Computed values

HSE06-D3//r2SCAN+rVV10 run on 1,2,4-triazole adsorbed on amorphous SiO2 with 4.1 Si-CH3 per nm², coverage 0.69 per nm², intact (remark: not checked against measurements; one small patch, and a learned potential made the glass) finished: adsorption energy (negative if bound) = -0.73 eV
PBE0-D3(BJ) run on gas-phase reaction TiCl3(NHMe) → TiHCl3 + HN=CH2 finished: magnitude of the transition state's imaginary frequency = 255 cm-1, C-H distance in the transition state (breaking bond) = 2.104 Å, Ti-N distance in the transition state (breaking bond) = 2.212 Å, Ti-H distance in the transition state (forming bond) = 1.697 Å